DFT results

Q: What does ωB97M-V/SMD//B3LYP-D4 give for the second intermediate species formed as HF splits the indium–arsenic bond of In(OH)2(H2O)-AsH2 (a cluster mimicking InAs) in aqueous solution (1 further explicit water, etchant at 1 mol/L, a path on which the metal first binds the new group; at this point: with the bond whole and a new group other than water on the metal)?
A: The In-As WBO (bond to leaving group) is 0.57, the net atomic charge of the indium centre from intrinsic atomic orbitals is 1.49 e, the q_IAO(leaving As) is 0.32 e and the Wiberg bond index (WBI) for the new In-F bond is 0.40.

Q: What does ωB97M-V/SMD//B3LYP-D4 give for the first transition state in the aqueous cleavage of the In-As bond of In(OH)2(H2O)-AsH2 (a cluster model of InAs) by OH⁻ (no further explicit waters, etchant at 1 mol/L, hydrolysis; at this point: In-O forms and In-As breaks)?
A: The In-As WBO (bond to leaving group) is 0.14, the net atomic charge of the indium centre from intrinsic atomic orbitals is 1.57 e, the q_IAO(leaving As) is -0.60 e and the WBI(In–O, forming) is 0.28.